Within GGA-PBE, Sc4InB2N7 (Cm) is found to have a hole conductivity effective mass (directional harmonic mean) of 0.612 m_e.
Within r²SCAN, ordered Sn0.5Si0.5O2 (P-6m2) (lattice parameters set to GeSiO4 values) (remark: doubtful) is found to have a hole conductivity effective mass (directional harmonic mean) of 6.735 m_e.
Within rev-vdW-DF2, ZnGeO2 (P4mm) (remark: doubtful) is found to have a hole conductivity effective mass (directional harmonic mean) of 0.893 m_e.
InGaAlAs3 (Cm) was studied in GGA-PBE (remark: doubtful: the gap is so narrow that the bands may be inverted), where its hole conductivity effective mass (directional harmonic mean) equals 0.066 m_e.
Within GGA-PBE, Pb2HfGeN4 (Cm) (+2% [100] uniaxial strain) is found to have a hole conductivity effective mass (directional harmonic mean) of 0.867 m_e, an E_strained − E_unstrained of 2.541 meV atom⁻¹ and an applied uniaxial stress (σ > 0 for tension) of 2.533 GPa.
Within GGA-PBE, BiSi2NbO8 (I-4m2) (+2.25% [001] uniaxial strain) is found to have a hole conductivity effective mass (directional harmonic mean) of 0.561 m_e, an E_strained − E_unstrained of 6.055 meV atom⁻¹ and an applied uniaxial stress (σ > 0 for tension) of 7.282 GPa.
PbGe2SiO8 (C2) (on the lattice of SnGe2SiO8) was studied in GGA-PBE (remark: doubtful), where its hole conductivity effective mass (directional harmonic mean) equals 4.149 m_e.
Within GGA-PBE, ordered Al0.5Ga1.5O3 (R3) (+2% biaxial strain in (0001), no Poisson relaxation) is found to have a hole conductivity effective mass (directional harmonic mean) of 1.683 m_e and a mean in-plane stress (negative in compression) of 9.730 GPa.
Within GGA-PBE, SnZnSeTe (P3m1) is found to have a hole conductivity effective mass (directional harmonic mean) of 0.314 m_e, a C11 of 60.44 GPa, a C12 of 25.81 GPa, a C13 of 13.61 GPa and a C33 of 35.23 GPa.
BaSnZr2O6 (Pmm2) (under biaxial strain of -1% in the (001) plane) was studied in GGA-PBEsol (remark: doubtful), where its hole conductivity effective mass (directional harmonic mean) equals 2.446 m_e.
MgSbF5 (P21/c) (under biaxial strain of -0.8% in the (010) plane) was studied in GGA-PBE, where its hole conductivity effective mass (directional harmonic mean) equals 3.506 m_e, its E_strained − E_unstrained equals 0.706 meV atom⁻¹ and its mean in-plane stress (negative in compression) equals -0.537 GPa.
Pb2Cd2SnSe5 (R3m) was studied in TPSS, where its hole conductivity effective mass (directional harmonic mean) equals 0.265 m_e.